intermetallic Ti3Pt2NiAl3 in P-62m by PET-OMat-S (machine-learned potential) → average volume per atom 15 A^3/atom
Pb3S2Se in C2/c by GGA-PBEsol → average volume per atom 27 A^3/atom
indium selenide InSe in C2/m by r²SCAN+D3(BJ) → average volume per atom 30 A^3/atom
hafnium cobalt silicide HfCoSi2 in Cmcm by r²SCAN → average volume per atom 14 A^3/atom
Y4SnSbS2 in P2/m by PET-OMat-S (machine-learned potential) → average volume per atom 25 A^3/atom
K5Li3O4 in P-43m by r²SCAN → average volume per atom 18 A^3/atom
intermetallic IrIn3 in Pnma by r²SCAN → average volume per atom 21 A^3/atom
ordered Cd0.6Zn0.4Se0.2Te0.8 in Cm by GGA-PBEsol → average volume per atom 30 A^3/atom
intermetallic Ag2Cu3 in I4/mmm by PET-OMAD-S (machine-learned potential) → average volume per atom 13 A^3/atom
CoMg3In in P4/mmm by rVV10 → average volume per atom 23 A^3/atom
intermetallic Ag3In2Sn2 in C2/m by r²SCAN → average volume per atom 23 A^3/atom
Cs2NaLaBr4Cl2 in I4/mmm by PBEsol+D3(BJ) → average volume per atom 34 A^3/atom